Simulation summary

* α-cristobalite SiO2(101) with 4.9 single silanols per nm², C atom (in a molecule with no bond to the surface; bonded to 2 H, C and As; one of 3 alike) of intact adsorbed AsEt3, coverage 0.61 per nm²: PBEsol ΔSCF on r2SCAN+rVV10 geometries (remark: its lab check passed, but had no case like this) C 1s core-level binding energy (CLBE, from the surface's pre-adsorption vacuum level, aligned to one measured peak) 290.02 eV
* hydroxylated (0001) surface of α-Al$_{2}$O$_{3}$ with a bridging OH density of 15.3 nm⁻², C atom (in C2H5Ga; bonded to 2 H, C and Ga) of the adsorbed product of the step O-H* + O-GaEt2* → (O)2GaEt* + C2H6 (earlier: GaEt3 binds at O-H and loses Et as C2H6), surface coverage 0.73 nm⁻²: r2SCAN ΔSCF on r2SCAN+rVV10 geometries (remark: its lab check passed, but had no case like this; the product may have lower forms) C 1s core-level binding energy (CLBE, from the surface's pre-adsorption vacuum level, aligned to one measured peak) 288.38 eV